RuSb2 (010) on TaVO5 (100) by r²SCAN+rVV10 → work of separation per unit area 0.43 J/m2, minimum interfacial distance 2.09 Å, interface dipole -1.08 eV
AlInAs2 (001) [zincblende (100)]/CdSnAs2 (100) interface, fit 4 by r²SCAN+rVV10 with HSE06 band edges (remark: not checked against measurements) → valence band lineup (AlInAs2 measured from CdSnAs2) -0.33 eV, conduction band lineup (AlInAs2 measured from CdSnAs2) 0.88 eV
I-42d CuAlS2(110) on P-4m2 HgCdTe2(112) [zincblende (110)] by r²SCAN+rVV10 → work of separation per unit area 0.27 J/m2, minimum interfacial distance 2.48 Å, interface dipole 0.63 eV
Sr3GeO (100) on cubic C (110) by r²SCAN+rVV10 → minimum interfacial distance 2.71 Å
R-3m NaHF2(01-12) on P213 RuSi(100) by r²SCAN+rVV10 → work of separation per unit area 0.51 J/m2, minimum interfacial distance 2.27 Å, interface dipole -0.99 eV
ML Sb2Te3 supported on Tl (0001) by r²SCAN+rVV10 with HSE06 band edges (remark: this method failed a lab check: a barrier's change between two contacts, against spectra) → n-SBH -0.329 eV, p-SBH 1.063 eV
Rh2Sb deposited on GaN (000-1) by DFT-r2SCAN → energy per unit interface area 1.28 J/m2
t-HfO2 (100) on TiPtSn (110) by r²SCAN+rVV10 → work of separation per unit area 1.95 J/m2, minimum interfacial distance 1.81 Å, interface dipole -1.72 eV